DFT (PBEsol) gives a neutral Ti vacancy in Hf3TiC4 (Pmmm) (32-atom cell) a density of states within about 0.4 eV of the Fermi level of 0.251 states/eV per atom. DFT (PBEsol) predicts that a neutral vacancy on the hafnium sublattice (v_{Hf}) in Ba₃Hf₂VO₉ (P-3m1, #164) (30 atoms per supercell) (remark: doubtful) has a density of states within about 0.4 eV of the Fermi level of 0.461 states/eV per atom. DFT (PBEsol) gives a neutral vacancy on the iron sublattice (VFe) (site 4 of 4) in Ta₂NbFe₈Ga (P3m1, #156) (36 atoms per supercell) (remark: doubtful: the cells may be in different spin or electronic states, so their differences needn't come from the stated change) a density of states within about 0.4 eV of the Fermi level of 1.098 states/eV per atom, a net spin moment of the cell of 0.019 μB and a largest spin moment on one atom of 1.295 μB. HSE06 hybrid DFT gives YAuSi (Pnma, #62) a density of states within about 0.4 eV of the Fermi level of 0.251 states/eV per atom. DFT (PBEsol) gives ordered Hf₀.₂Zr₀.₈N (I4/mmm, #139) a density of states within about 0.4 eV of the Fermi level of 0.316 states/eV per atom. DFT-LDA gives Y₄GaAsS₂ (P2/m, #10) a density of states within about 0.4 eV of the Fermi level of 0.346 states/eV per atom. r2SCAN+SOC gives a neutral ruthenium antisite on the lanthanum site (RuLa) (3-fold site) in CaLa₂Ru (C2/m, #12) (24 atoms per supercell) a density of states within about 0.4 eV of the Fermi level of 0.821 states/eV per atom. DFT (PBEsol) gives a neutral zirconium antisite on the titanium site (ZrTi) (site 1 of 4) in ZrTi₄NbN₆ (P3m1, #156) (48 atoms per supercell) (remark: doubtful: the cells may differ in a second way, such as a distortion that only some of them made, so their differences needn't come from the stated change) a density of states within about 0.4 eV of the Fermi level of 0.389 states/eV per atom. r2SCAN+SOC gives Y₂ScZn (P4mm, #99) a density of states within about 0.4 eV of the Fermi level of 1.173 states/eV per atom. DFT (PBEsol) predicts that the neutral hydrogen interstitial (Hᵢ) in AuAsTe (P-1, #2) (30 atoms per supercell) has a density of states within about 0.4 eV of the Fermi level of 0.336 states/eV per atom. DFT-LDA predicts that a neutral vacancy on the arsenic sublattice (VAs) (site 1 of 2) in La₄BiAs₂Te (P2/m, #10) (32 atoms per supercell) has a density of states within about 0.4 eV of the Fermi level of 0.405 states/eV per atom. HSE06 hybrid DFT gives TaWMoP3 (R3) a density of states within about 0.4 eV of the Fermi level of 0.387 states/eV per atom.